Computed values

Compound; Theory; C-F separation at the saddle point for the dissociating bond [angstrom]; abs(ν_imag) at the TS, rigid slab [cm^-1]; Bader charge on the adsorbate in the transition state (net) [e]; ZPE correction to the forward barrier [eV]
the reaction CH3F* → CH3* + F* on Pt(111); rev-vdW-DF2; 1.97; 592; -0.18; -0.11